First-principles data

PtLaAg (space group P4/nmm, tetragonal) | MACE-MPA-0 (machine-learned potential) | G_VRH: 28.12 GPa | E_Hill: 75.21 GPa | C11: 112.3 GPa | C12: 71.81 GPa | C13: 58.37 GPa | C33: 98.02 GPa
LuFCl2 (space group C2/c), at 4 GPa | r²SCAN | lowest Γ-point phonon frequency excluding acoustic modes (imaginary reported as negative): 88.85 1/cm | average ε∞: 3.441 | mean long-wavelength refractive index: 1.855